{"compound": "SrPdCuAs2", "space_group": "P4/nmm", "method": "r2SCAN", "mean Bader basin volume (Sr) [Å³]": 18.2, "mean Bader basin volume (Pd) [Å³]": 19.8, "mean Bader basin volume (Cu) [Å³]": 15.1, "mean Bader basin volume (As) [Å³]": 22.1}
{"compound": "La₂PdAu₃Sn₂", "space_group": "P3m1", "method": "r2SCAN", "mean Bader basin volume (La) [Å³]": 21.4, "mean Bader basin volume (Pd) [Å³]": 21.2, "mean Bader basin volume (Au) [Å³]": 25.2, "mean Bader basin volume (Sn) [Å³]": 24.6}
{"compound": "K₂AgYbCl₆", "space_group": "R3̄m", "method": "r2SCAN+rVV10", "mean Bader basin volume (K) [Å³]": 25.1, "mean Bader basin volume (Ag) [Å³]": 17.4, "mean Bader basin volume (Yb) [Å³]": 13.5, "mean Bader basin volume (Cl) [Å³]": 33.5}
{"compound": "YPtCuAl2", "space_group": "I4mm", "method": "r2SCAN", "mean Bader basin volume (Y) [Å³]": 15.6, "mean Bader basin volume (Pt) [Å³]": 32.6, "mean Bader basin volume (Cu) [Å³]": 23.4, "mean Bader basin volume (Al) [Å³]": 8.6}
{"compound": "RbMnScSe₃", "space_group": "Cmcm", "method": "r2SCAN+rVV10", "mean Bader basin volume (Rb) [Å³]": 27.6, "mean Bader basin volume (Mn) [Å³]": 13.6, "mean Bader basin volume (Sc) [Å³]": 10.9, "mean Bader basin volume (Se) [Å³]": 35.5}
{"compound": "Ti₃SiC", "space_group": "Pnma", "method": "r2SCAN", "mean Bader basin volume (Ti) [Å³]": 10.4, "mean Bader basin volume (Si) [Å³]": 22.9, "mean Bader basin volume (C) [Å³]": 13.0}
{"compound": "Tl₂NiInF₆", "space_group": "Fm3̄m", "method": "r2SCAN+U", "mean Bader basin volume (Tl) [Å³]": 26.5, "mean Bader basin volume (Ni) [Å³]": 8.8, "mean Bader basin volume (In) [Å³]": 14.6, "mean Bader basin volume (F) [Å³]": 13.4}
{"compound": "CaHfNi₂Al₄", "space_group": "Amm2", "method": "r2SCAN", "mean Bader basin volume (Ca) [Å³]": 12.5, "mean Bader basin volume (Hf) [Å³]": 16.8, "mean Bader basin volume (Ni) [Å³]": 26.1, "mean Bader basin volume (Al) [Å³]": 12.6}